Computed values

At the HSE06 hybrid DFT level, a Ta₂MoGe₂Si₄(001) slab (C2, #5) (19.8 Å thick layer) (remark: doubtful: it includes the strain energy of another functional's geometry) shows a surface energy of 2.1 J/m2.